First-principles data

- K4Ta2S11 in P-1: r2SCAN+rVV10 11 component of the elastic stiffness tensor in Voigt notation 28.7 GPa, 12 component of the elastic stiffness tensor in Voigt notation 9.2 GPa, 13 component of the elastic stiffness tensor in Voigt notation 11.7 GPa, 22 component of the elastic stiffness tensor in Voigt notation 43.2 GPa, 23 component of the elastic stiffness tensor in Voigt notation 9.1 GPa, 33 component of the elastic stiffness tensor in Voigt notation 26.7 GPa
- Mg3V4(PO4)6 in P-1: r2SCAN+U 11 component of the elastic stiffness tensor in Voigt notation 309 GPa, 12 component of the elastic stiffness tensor in Voigt notation 70.3 GPa, 13 component of the elastic stiffness tensor in Voigt notation 69.1 GPa, 22 component of the elastic stiffness tensor in Voigt notation 218 GPa, 23 component of the elastic stiffness tensor in Voigt notation 99.0 GPa, 33 component of the elastic stiffness tensor in Voigt notation 193 GPa
- LaMg5Pd2 in Immm: r2SCAN 44 component of the elastic stiffness tensor in Voigt notation 16.0 GPa, 55 component of the elastic stiffness tensor in Voigt notation 17.8 GPa, 66 component of the elastic stiffness tensor in Voigt notation 38.0 GPa
- Rb2HPO4·2H2O in P2_1/c: r2SCAN 11 component of the elastic stiffness tensor in Voigt notation 37.8 GPa, 12 component of the elastic stiffness tensor in Voigt notation 19.2 GPa, 13 component of the elastic stiffness tensor in Voigt notation 26.2 GPa, 22 component of the elastic stiffness tensor in Voigt notation 52.7 GPa, 23 component of the elastic stiffness tensor in Voigt notation 28.9 GPa, 33 component of the elastic stiffness tensor in Voigt notation 41.0 GPa
- HfTaN2 in Pbcm: r2SCAN 11 component of the elastic stiffness tensor in Voigt notation 596 GPa, 12 component of the elastic stiffness tensor in Voigt notation 180 GPa, 13 component of the elastic stiffness tensor in Voigt notation 161 GPa, 22 component of the elastic stiffness tensor in Voigt notation 600 GPa, 23 component of the elastic stiffness tensor in Voigt notation 162 GPa, 33 component of the elastic stiffness tensor in Voigt notation 604 GPa
- CaLaCu2Si2 in P-3m1: r2SCAN 11 component of the elastic stiffness tensor in Voigt notation 155 GPa, 12 component of the elastic stiffness tensor in Voigt notation 57.0 GPa, 13 component of the elastic stiffness tensor in Voigt notation 44.3 GPa, 33 component of the elastic stiffness tensor in Voigt notation 95.9 GPa, 44 component of the elastic stiffness tensor in Voigt notation 47.7 GPa, 14 component of the elastic stiffness tensor in Voigt notation -5.8 GPa
- LuCuO2 in P6_3/mmc: r2SCAN 11 component of the elastic stiffness tensor in Voigt notation 203 GPa, 12 component of the elastic stiffness tensor in Voigt notation 69.1 GPa, 13 component of the elastic stiffness tensor in Voigt notation 102 GPa, 33 component of the elastic stiffness tensor in Voigt notation 323 GPa, 44 component of the elastic stiffness tensor in Voigt notation 15.4 GPa
- InSb4Te7 in P-3m1: r2SCAN+rVV10 11 component of the elastic stiffness tensor in Voigt notation 68.2 GPa, 12 component of the elastic stiffness tensor in Voigt notation 28.7 GPa, 13 component of the elastic stiffness tensor in Voigt notation 21.2 GPa, 33 component of the elastic stiffness tensor in Voigt notation 38.5 GPa, 44 component of the elastic stiffness tensor in Voigt notation 21.2 GPa, 14 component of the elastic stiffness tensor in Voigt notation 10.8 GPa
- HgCdS2 in P21/m: r2SCAN+rVV10 (remark: elastically unstable) 44 component of the elastic stiffness tensor in Voigt notation -12.3 GPa, 55 component of the elastic stiffness tensor in Voigt notation 12.9 GPa, 66 component of the elastic stiffness tensor in Voigt notation -6.3 GPa, 15 component of the elastic stiffness tensor in Voigt notation 5.9 GPa, 25 component of the elastic stiffness tensor in Voigt notation 5.2 GPa, 35 component of the elastic stiffness tensor in Voigt notation 0.7 GPa
- Ba2SrGe2 in C2/c: r2SCAN 11 component of the elastic stiffness tensor in Voigt notation 50.1 GPa, 12 component of the elastic stiffness tensor in Voigt notation 18.6 GPa, 13 component of the elastic stiffness tensor in Voigt notation 12.0 GPa, 22 component of the elastic stiffness tensor in Voigt notation 25.4 GPa, 23 component of the elastic stiffness tensor in Voigt notation 24.2 GPa, 33 component of the elastic stiffness tensor in Voigt notation 40.8 GPa
- BaSr5Ga4 in C2/m: r2SCAN 44 component of the elastic stiffness tensor in Voigt notation 16.7 GPa, 55 component of the elastic stiffness tensor in Voigt notation 8.5 GPa, 66 component of the elastic stiffness tensor in Voigt notation 10.5 GPa, 15 component of the elastic stiffness tensor in Voigt notation 2.5 GPa, 25 component of the elastic stiffness tensor in Voigt notation -1.1 GPa, 35 component of the elastic stiffness tensor in Voigt notation 0.4 GPa
- Ni3TeSe in P2_1/m: r2SCAN 44 component of the elastic stiffness tensor in Voigt notation 37.5 GPa, 55 component of the elastic stiffness tensor in Voigt notation 42.3 GPa, 66 component of the elastic stiffness tensor in Voigt notation 34.9 GPa, 15 component of the elastic stiffness tensor in Voigt notation -2.8 GPa, 25 component of the elastic stiffness tensor in Voigt notation -7.8 GPa, 35 component of the elastic stiffness tensor in Voigt notation -0.6 GPa